Simulation summary

We ran r²SCAN + one-dimensional multiphonon theory with HSE06 coupling on a substitutional silicon impurity at the nitrogen site (SiN) in wurtzite GaN (space group P6₃mc, #186) (net spin 0 μB at charge +3 and 1 μB at charge +2) (remark: it has rearranged away from the named sites; one charge is never the lowest (negative U); the same atoms are lower as another defect; from an extrapolated curve; other routes probably dominate; such values missed their lab check badly, and real capture can be far faster) and found that its direct NMP electron capture cross section, 300 K, charge state +3 is 5.2e-20 cm².
We ran HISS + one-dimensional multiphonon theory with HSE06 coupling on a substitutional strontium impurity at the hafnium site (SrHf) in monoclinic HfO₂ (net spin 1 μB at charge +1 and 0 μB at charge 0, in a metastable form at charge 0) (remark: the host also self-traps holes; near or past the s-wave limit, so it only shows fast capture; such values missed their lab check badly, and real capture can be far faster) and found that its σp(T = 300 K) for direct multiphonon capture of a hole at a defect of charge 0 is 4.7e-14 cm².
When the indium vacancy (VIn) in monoclinic ZnGaInO₄ (space group P2/m, #10) (with its cations ordered, on the In site with 6 O neighbours at a mean 2.19 Å, net spin 1 μB at charge -2 and 0 μB at charge -3) is calculated with HISS + one-dimensional multiphonon theory with HSE06 coupling (remark: such values missed their lab check badly, and real capture can be far faster), the direct NMP electron capture cross section, 300 K, charge state -2 is 1.6e-19 cm².
We ran DD-r²SCAN + one-dimensional multiphonon theory with HSE06 coupling on an oxygen–zinc defect pair (OP–ZnGa) in zinc-blende GaP (space group F4̄3m, #216) (net spin 1 μB at charge -1 and 0 μB at charge -2) (remark: one charge is never the lowest (negative U); the pair isn't bound at some charges; one vibration describes it poorly; from an extrapolated curve; other routes probably dominate; such values missed their lab check badly, and real capture can be far faster) and found that its σp(T = 300 K) for direct multiphonon capture of a hole at a defect of charge -2 is 1.3e-19 cm².
When Re on Si's site in beta-Si3N4 (space group P63/m) (net spin 0 μB at charge -1 and 1 μB at charge -2, in a metastable form at charge -2) is calculated with HSE06 + one-dimensional multiphonon theory (remark: one charge is never the lowest (negative U); the carrier changes its orbital on the way; from an extrapolated curve; such values missed their lab check badly, and real capture can be far faster), the direct NMP electron capture cross section, 300 K, charge state -1 is 2.3e-17 cm², the direct NMP electron capture cross section, 150 K, charge state -1 is 3.9e-18 cm², the direct NMP electron capture cross section, 450 K, charge state -1 is 4.8e-17 cm², the electron capture coefficient Cn at 300 K by direct multiphonon capture, initial charge state -1 is 3.2e-10 cm³/s and the activation energy of the electron capture cross-section near 300 K, charge state -1 is 0.05 eV.
We ran r²SCAN + one-dimensional multiphonon theory with HSE06 coupling on Ni on In's site in bixbyite In2O3 (space group Ia-3) (on the In site with 6 O neighbours at a mean 2.18 Å, net spin 1 μB at charge 0 and 2 μB at charge -1) (remark: such values missed their lab check badly, and real capture can be far faster) and found that its direct NMP electron capture cross section, 300 K, charge state 0 is 2.7e-17 cm².
We ran r²SCAN + one-dimensional multiphonon theory with HSE06 coupling on a phosphorus–hydrogen defect pair (P_{Si}–Hᵢ) in 4H-SiC (on the quasi-cubic site of Si, net spin 0 μB at charge +2 and 1 μB at charge +1, in a metastable form at charge +1) (remark: one charge is never the lowest (negative U); it has rearranged away from the named sites; the pair isn't bound at some charges; one vibration describes it poorly; from an extrapolated curve; near or past the s-wave limit, so it only shows fast capture; such values missed their lab check badly, and real capture can be far faster) and found that its direct NMP electron capture cross section, 300 K, charge state +2 is 1.3e-12 cm².
We ran DD-r²SCAN + one-dimensional multiphonon theory with HSE06 coupling on a carbon–vacancy defect pair (CSi–VSi) in zinc-blende Si₀.₅Ge₀.₅ (an ordered alloy, net spin 1 μB at charge -1 and 0 μB at charge -2) (remark: the spin is unsure; the same atoms are lower as another defect; a lower electronic state was found; from an extrapolated curve; such values missed their lab check badly, and real capture can be far faster) and found that its direct NMP electron capture cross section, 300 K, charge state -1 is 9.6e-17 cm².